When Ta<sub>3</sub>O<sub>6</sub>N (Cm, No. 8) is calculated with DFT-HSE06, the theoretical energy gap is 3.18 eV.